Calculations on COOH on CO-precovered Ir(211) (9.1 CO/nm²) (supercell area of 1.09 nm²) with r2SCAN+rVV10//rev-vdW-DF2 (remark: the same calculation in rev-vdW-DF2 missed its lab check on clean surfaces) yield a formation energy relative to H₂O(g), CH₄(g) and H₂(g) of 1.42 eV and an adsorption energy difference from the bare surface (positive if weaker) of 0.76 eV. With rev-vdW-DF2, we obtain for SiBrCH₃(ads) on Mo(110) (remark: this method missed its lab check; some starts fell apart, so it may be short-lived) a formation energy with CH₄(g), SiH₄(g), HBr(g) and H₂(g) as reference species of -1.90 eV. Calculations on additional O adatom on Ru(101̄5) already carrying 8.9 O atoms/nm² (supercell area of 1.35 nm²) with optB88-vdW//rev-vdW-DF2 (remark: the same calculation in rev-vdW-DF2 missed its lab check on clean surfaces; the layer rearranges into a higher form than its reference, and a lower one may exist; the search may have missed a lower arrangement of the layer) yield a formation energy w.r.t. H₂O(g) + H₂(g) of 0.44 eV. Calculations on interstitial O near the interface of amorphous Al2O3 on amorphous InGaZn4O7 (4.4 Å into the amorphous Al2O3 from interface 1, bonded to 3 Al at charge +2, bonded to 4 Al at charge -2, Fermi level at the VBM of amorphous InGaZn4O7, against O2 molecules) with HISS (remark: one site in one model; includes a wider rearrangement of the stack; the defect moves or rebonds away from this site; not converged with the cell's size; its depth differs with its charge; not checked against measurements) yield a formation energy of the +2 charge state of -1.30 eV. Calculations on a near-interface O interstitial at Al₂O₃ on GaN(0001) (3.8 Å into the amorphous Al2O3 from interface 1, the Ga face, (0001), of GaN against Al2O3, bonded to 2 Al + 1 O at charge 0, bonded to 3 Al at charge -2, Fermi level at the VBM of GaN, against O2 molecules) with HISS (remark: one site in one model; not checked against measurements) yield a formation energy of the 0 charge state of 0.62 eV, a formation energy of the -1 charge state of 2.38 eV and a formation energy of the -2 charge state of 3.19 eV. With r2SCAN+rVV10//rev-vdW-DF2, we obtain for atomic Ni adsorbed on Ni/Si-terminated NiSi(010) (axes b < a < c) (remark: the same calculation in rev-vdW-DF2 missed its lab check) a formation energy with solid elemental Ni as reference of -0.46 eV. Calculations on a near-interface H interstitial at SiO₂ on GaN(11̄00) (5.3 Å into the GaN from interface 1, bonded to 1 N at charge +1, bonded to 3 Ga at charge -1, Fermi level at the VBM of GaN, against H2 molecules) with r2SCAN meta-GGA (remark: one site in one model; its depth differs with its charge; not checked against measurements) yield a formation energy of the +1 charge state of -0.06 eV. Calculations on interstitial N near the interface of SiO2 on Si3N4 (1.3 Å into the amorphous Si3N4 from interface 1, bonded to 1 N + 1 Si at charge +1, bonded to 1 N + 2 Si at charge -1, Fermi level at the VBM of amorphous Si3N4, against N2 molecules) with HSE06 hybrid DFT (remark: one site in one model; not checked against measurements) yield a formation energy of the +1 charge state of 1.81 eV, a formation energy of the 0 charge state of 2.51 eV and a formation energy of the -1 charge state of 5.20 eV. With HSE06 hybrid DFT, we obtain for Ge on Si's site near the interface of SiO2 on Si(001) (model 3) (1.6 Å into the amorphous SiO2 from interface 2, at a site bonded to 4 O, Fermi level at the VBM of Si, against Ge and Si) (remark: one site in one model; not checked against measurements) a formation energy of the 0 charge state of 3.72 eV. With rev-vdW-DF2, we obtain for H* on Si-terminated PtSi(011) (b < a < c) pre-covered with 6.3 Cl nm⁻² (supercell area of 1.58 nm²) (remark: this method missed its lab check on clean surfaces; the surface itself rearranges) a formation energy referenced to gas-phase H₂ of -0.04 eV and an adsorption energy difference from the bare surface (positive if weaker) of 0.60 eV. Calculations on a Si vacancy near the interface of SiO2 on 4H-SiC(1-100) (5.5 Å into the 4H-SiC from interface 1, at a site bonded to 4 C, Fermi level at the VBM of 4H-SiC, against Si) with HISS (remark: one site in one model; the defect moves or rebonds away from this site; not checked against measurements) yield a formation energy of the +2 charge state of 3.94 eV, a formation energy of the +1 charge state of 5.39 eV and a formation energy of the 0 charge state of 7.76 eV. With HISS, we obtain for O vacancy close to the GaN(0001)/HfO₂ interface (3.0 Å deep in a-HfO₂ on Ga-face GaN (0001), interface 1, 3 Hf neighbours, Fermi level at the GaN valence-band maximum, chemical potential from the O₂ molecule) (remark: one site in one model; not checked against measurements) a formation energy of the 0 charge state of 6.20 eV. With rev-vdW-DF2, we obtain for cyclo[C(CH₃)CH₂CH₂CH₂CH₂] adsorbate on the Sc/Si-terminated (010) surface of ScSi (axis setting c < a < b) (remark: this method missed its lab check) a formation energy w.r.t. CH₄(g) + H₂(g) of 3.77 eV. With HISS, we obtain for V_N defect in the interface region of Si₃N₄ on Si(111) (1.2 Å from interface 1 on the amorphous Si₃N₄ side, bonded to 3 Si atoms, E_F at the valence-band top of Si, relative to molecular N₂) (remark: one site in one model; not checked against measurements) a formation energy of the 0 charge state of 4.55 eV and a formation energy of the -1 charge state of 4.81 eV. Calculations on Al(CH₃CH(CH₂)CH₃)3Cl adsorbed on a (100)-oriented, aluminum-terminated NiAl substrate with RPBE//rev-vdW-DF2 (remark: the same calculation in rev-vdW-DF2 missed its lab check) yield a formation energy relative to Al(s), CH₄(g), HCl(g) and H₂(g) of 8.21 eV. With r2SCAN+rVV10//rev-vdW-DF2, we obtain for a self-adatom on Rh(111) precovered with 11.9 Zn atoms nm⁻² (supercell area of 1.01 nm²) (remark: the same calculation in rev-vdW-DF2 missed its lab check on clean surfaces; the slab's lower magnetic state isn't used) a formation energy with solid elemental Rh as reference of 0.16 eV and an adsorption energy difference from the bare surface (positive if weaker) of -1.45 eV. With HISS, we obtain for interstitial O in amorphous In-Zn oxide (In:Zn = 2:1) (at a site where it rests at charge 0 as a peroxide ion, with O bonded to In at 2.26 Å, In at 2.31 Å, In at 2.34 Å, and O bonded to In at 2.22 Å, In at 2.33 Å, Zn at 2.47 Å, Fermi level at the conduction band minimum, against ½O2) (remark: a learned potential made the glass; not checked against measurements, and a related check on crystals missed; one site in one model; includes a lasting rearrangement of the glass) an energy required to form the defect in charge state -2 of -1.72 eV. With optB88-vdW//rev-vdW-DF2, we obtain for cyclo[CH2CH2CH2CH2CH2CH2CH2CH] adsorbed on Al/Cu-terminated η2-CuAl(001) (axes b < c < a) (remark: the same calculation in rev-vdW-DF2 missed its lab check) a formation energy w.r.t. CH₄(g) + H₂(g) of 4.95 eV. Calculations on interstitial oxygen near the interface of a HfO₂/SiO₂ stack on Si₀.₇₅Ge₀.₂₅(001) strained to the Si lattice (0.9 Å into the amorphous SiO2 from interface 1, the upper (001) face of Si0.75Ge0.25 against SiO2, bonded to 2 Si at charge 0, bonded to 2 Si at charge -2, Fermi level at the VBM of Si0.75Ge0.25, against O2 molecules) with r2SCAN meta-GGA (remark: one site in one model; the defect moves or rebonds away from this site; not converged with the cell's size; its depth differs with its charge; not checked against measurements) yield a formation energy of the -2 charge state of -3.03 eV. Calculations on interstitial H near the interface of Al2O3 on As-terminated GaAs(001) (3.5 Å into the amorphous Al2O3 from interface 2, the lower As-terminated (001) face of GaAs against Al2O3, bonded to 1 O at charge +1, bonded to 1 Al at charge -1, Fermi level at the VBM of GaAs, against H2 molecules) with HISS (remark: one site in one model; its depth differs with its charge; not checked against measurements) yield a formation energy of the -1 charge state of 1.32 eV. Calculations on interstitial O in amorphous In-Ga-Zn oxide (In:Ga:Zn = 4:1:1) (at a site where it rests at charge 0 as a peroxide ion, with O bonded to Zn at 2.01 Å, In at 2.21 Å, In at 2.65 Å, and O bonded to In at 2.20 Å, In at 2.26 Å, Fermi level at the conduction band minimum, against ½O2) with DD-PBE0 (remark: a learned potential made the glass; not checked against measurements, and a related check on crystals missed; a single hole may be bound too weakly; one site in one model; includes a lasting rearrangement of the glass) yield an energy required to form the defect in charge state -1 of -0.01 eV. With r2SCAN meta-GGA, we obtain for a Ga-site vacancy close to the interface of SiO₂ on the polar Al₀.₂₅Ga₀.₇₅N faces (3.9 Å into the Al0.25Ga0.75N from interface 2, the N face, (000-1), of Al0.25Ga0.75N against SiO2, at a site bonded to 4 N, Fermi level at the VBM of Al0.25Ga0.75N, against α-Ga) (remark: one site in one model; the defect moves or rebonds away from this site; includes a wider rearrangement of the stack; not converged with the cell's size; not checked against measurements) a formation energy of the +4 charge state of 5.79 eV. With rev-vdW-DF2, we obtain for SiH3 adsorbed on Si-terminated IrSi(011) (axes b < a < c) precovered with 4.4 PF3 per nm² (supercell area of 1.57 nm²) (remark: this method missed its lab check on clean surfaces; an adsorbed state may be short-lived) a formation energy w.r.t. SiH₄(g) + H₂(g) of -0.54 eV and an adsorption energy difference from the bare surface (positive if weaker) of 0.89 eV. Calculations on the Ga_As defect near the Al₂O₃/In₀.₅Ga₀.₅As(001) interface with cation termination (2.6 Å into the In0.5Ga0.5As from interface 1, the upper cation-terminated (001) face of In0.5Ga0.5As against Al2O3, at a site bonded to 2 Ga + 2 In, Fermi level at the VBM of In0.5Ga0.5As, against α-Ga and grey As) with r2SCAN meta-GGA (remark: one site in one model; includes a wider rearrangement of the stack; not converged with the cell's size; not checked against measurements) yield a formation energy of the 0 charge state of 1.28 eV.